Compound  Space group  Method  Calculated band gap [eV]
CIPS (CuInP2S6)  Cc  DFT-HSE06  2.61